nickel disilicide [Fm-3m], freestanding (111) thin film (t = 1.24 nm), 12 atomic planes, both surfaces ending in Si 0.78 Å above the adjacent Ni plane as cut, ordered F overlayer adsorbed on the upper surface at a coverage of 8 atoms nm⁻² | r2SCAN meta-GGA | height of F above the film's highest atom: 1.60 Å | shortest distance from adsorbed F to Si: 1.60 Å
nickel monoaluminide [Pm-3m], freestanding (110) thin film (t = 3.04 nm), thickness: 15 atomic layers, adsorbate: F (ordered, top side only), coverage: 8.6 atoms/nm² | r2SCAN meta-GGA | height of F above the film's highest atom: 1.25 Å | shortest distance from adsorbed F to Al: 1.90 Å